DFT (PBE) predicts that Zn$_{2}$MgS$_{2}$Se (space group P3m1, #156) ((0001)-plane biaxial strain: +3%) has a static ε$_{r}$ of 9.8.